First-principles data

* ScGa3O6 (R-3): HSEsol (remark: doubtful: it includes the strain energy of another functional's geometry) energy of mixing ΔE_mix (reference states: Ga2O3 and Sc2O3, both in space group R-3) 23.89 meV atom⁻¹